r²SCAN+rVV10 predicts that MoCl5 on clean In0.5Ga0.5As(110) (coverage 0.69 per nm², intact) (remark: partly dissociated, with a bond stretched by over 18%; the alloy is an ordered stand-in) has a net Bader charge of the adsorbate of -1.11 e, a change in vacuum level on adsorption of 0.69 eV and an absolute Hirshfeld spin moment of the adsorbate of 2.02 μ_B.

r²SCAN+rVV10 gives a shorted capacitor of tetragonal (P4mm) BaTiO3 (001) on SrO-ended SrRuO3(001) and under Ag(001) (17 cation planes thick, ending in TiO2, cubic perovskite SrRuO3 and fcc Ag strained to fit the film, abrupt single-domain model, polarized away from the top interface, planes counted from the interface that the polarization points away from) (remark: not checked against measurements) a layer-resolved density of states at EF for cation layer 7 of 0.0054 per eV per cation, a layer-resolved density of states at EF for cation layer 8 of 5.6e-05 per eV per cation, a layer-resolved density of states at EF for cation layer 9 of 0.0028 per eV per cation, a layer-resolved density of states at EF for cation layer 10 of 2.9e-05 per eV per cation, a layer-resolved density of states at EF for cation layer 11 of 0.0014 per eV per cation and a layer-resolved density of states at EF for cation layer 12 of 1.7e-05 per eV per cation.

HSE06 gives the (Cu_i–Y_Hf) defect complex in m-HfO2 (charge -1, spin 1/2, about C1 symmetry, nucleus: O with 1 Cu at 1.97 Å and 3 Hf at 2.12 to 2.16 Å, 1.97 Å from the atom with the most spin) (remark: this charge is never the stable one) a smallest-magnitude principal value of the ¹⁷O hyperfine tensor of -18.0 MHz, an intermediate-magnitude principal value of the ¹⁷O hyperfine tensor of -18.4 MHz, a ¹⁷O principal hyperfine coupling constant (largest in magnitude) of -54.2 MHz and an A_iso^core(¹⁷O) of 9.64 MHz.

HSE06 on r²SCAN geometries gives the recoil ejection of F from the surface of rearranged form of fluorinated β-Ga2O3(010), with terminal F and bridging F (kick along the outward normal to the F atom, which has 2 F-Ga bonds to the surface and lies 0.31 Å below the highest atom, 1.37 nm² cell at 0 K) (remark: not checked against measurements) a ΔE for removal of neutral F to infinity (all atoms frozen) of 6.15 eV.

RPBE on r²SCAN geometries gives Na diffusion by exchange with a vacancy in ZrB2 (#191) (on Zr's site, paired with a vacancy of Zr, rich limits set by the pure elements or spontaneous vacancies, ignoring other compounds) (remark: the same calculation in r2SCAN missed its lab check; may not be converged with the cell's size; a lower, disordered structure isn't counted; diffusion in real samples may be far faster) a Q with thermal equilibrium vacancies (Zr-rich limit) of 10.23 eV and a Q with thermal equilibrium vacancies (B-rich limit) of 7.25 eV.

r²SCAN+rVV10 gives a shorted metal-ferroelectric-metal structure of Pca2_1 ZrO2(001) with Ti-terminated TiN(111) as top and bottom electrodes (8 cation planes thick, rock-salt TiN strained to fit the film, abrupt single-domain model, polarization counted from cubic fluorite, with 1/2 F added for each outermost cation at its top interface, polarized toward the top interface) (remark: not checked against measurements; includes any change in the interface's reconstruction) an energy change from the stoichiometric interface (relative to F2 at 0 K, uncorrected) of -5.07 eV per F added.

DD-PBE0 on HSE06 geometries gives the (Si_Al–Sc_Al) defect complex in AlN (charge 0, spin 1/2, about C1 symmetry, nucleus: Al with 4 N at 1.86 to 1.91 Å, 5.29 Å from the atom with the most spin) a ²⁷Al quadrupolar coupling constant of 2.30 MHz and a N↑ − N↓ in the atom's Voronoi cell of 0.011 electrons.

ωB97M-V/SMD//B3LYP-D4 gives the aqueous cleavage of the Zn-O bond of Zn(OH)(H2O)2-OSn(OH)3 (a cluster model of an oxide of In, Ga, Zn or Sn, such as IGZO or ITO) by OH⁻ (3 further explicit waters, etchant at 1 mol/L, hydrolysis) (remark: this method missed its lab check; includes the metal's uptake of water; the metal may hold too few waters; forms with a further bridge, which can be much lower, were left out) a Gibbs energy of the transition state relative to the separated reactants (Zn-O forms and Zn-O breaks, 25 °C) of -91.3 kJ/mol and a ΔG(separated reactants → product complex) at 25 °C of -109.1 kJ mol⁻¹.